DFT results

Na₃LuSi₂O₇ (No. 176)
functional: r2SCAN + SOC
valence spin splitting: 0.00 meV
valence spin splitting coefficient α: 0.00 eV Å
conduction spin splitting: 0.00 meV
conduction spin splitting coefficient α: 0.00 eV Å

Cs2NaAsS4 (C2/m)
functional: r2SCAN + SOC
valence spin splitting: 0.00 meV
valence spin splitting coefficient α: 0.00 eV Å
conduction spin splitting: 0.00 meV
conduction spin splitting coefficient α: 0.00 eV Å

CH₅N₅O (No. 43)
functional: r2SCAN + SOC
valence spin splitting: 0.00 meV
conduction spin splitting: 0.00 meV

Cs2PbGeBr6 (Fm-3m)
functional: r2SCAN + SOC
valence spin splitting: 0.00 meV
valence spin splitting coefficient α: 0.00 eV Å
conduction split off energy: 1.01 eV
conduction spin splitting: 0.00 meV
conduction spin splitting coefficient α: 0.00 eV Å

Li₂HfZrRh₂Ge₂ (No. 115)
functional: r2SCAN + SOC
valence spin splitting: 0.00 meV
conduction spin splitting: 0.00 meV

BaYCuS₃ (barium yttrium copper sulfide) (No. 63)
functional: r2SCAN + SOC
valence spin splitting: 0.00 meV
valence spin splitting coefficient α: 0.00 eV Å
conduction spin splitting: 0.00 meV
conduction spin splitting coefficient α: 0.00 eV Å

BaAlBO4 (Cm)
functional: r2SCAN + SOC
valence spin splitting: 0.00 meV
conduction spin splitting: 0.00 meV

LiPbInCl₆ (lithium lead indium chloride) (No. 163)
functional: r2SCAN + SOC
valence spin splitting: 0.00 meV
valence spin splitting coefficient α: 0.00 eV Å
conduction spin splitting: 0.00 meV
conduction spin splitting coefficient α: 0.00 eV Å